Simulation summary

CaPt2Si (#180) by r2SCAN => plasma frequency ωp 2.54 eV, rms Fermi velocity ⟨v_F²⟩^(1/2) 3.55 ×10⁵ m/s, interconnect figure of merit ρλ 30.0 ×10⁻¹⁶ Ω m², smallest principal plasma frequency 2.50 eV, largest principal plasma frequency 2.62 eV, resistivity–mean free path product along the best axis 24.8 ×10⁻¹⁶ Ω m²
LaNi2GaN (#63) by r2SCAN => plasma frequency ωp 3.03 eV, rms Fermi velocity ⟨v_F²⟩^(1/2) 3.16 ×10⁵ m/s, interconnect figure of merit ρλ 18.1 ×10⁻¹⁶ Ω m², smallest principal plasma frequency 2.68 eV, largest principal plasma frequency 3.34 eV, resistivity–mean free path product along the best axis 16.0 ×10⁻¹⁶ Ω m²
La2Co5Ga4 (#69) by r2SCAN => plasma frequency ωp 2.37 eV, rms Fermi velocity ⟨v_F²⟩^(1/2) 3.36 ×10⁵ m/s, interconnect figure of merit ρλ 31.9 ×10⁻¹⁶ Ω m², smallest principal plasma frequency 2.21 eV, largest principal plasma frequency 2.55 eV, resistivity–mean free path product along the best axis 28.7 ×10⁻¹⁶ Ω m²
KBi4S6 (#63) by r2SCAN+rVV10 => plasma frequency ωp 2.68 eV, rms Fermi velocity ⟨v_F²⟩^(1/2) 6.65 ×10⁵ m/s, interconnect figure of merit ρλ 50.2 ×10⁻¹⁶ Ω m², smallest principal plasma frequency 0.49 eV, largest principal plasma frequency 4.34 eV, resistivity–mean free path product along the best axis 19.9 ×10⁻¹⁶ Ω m²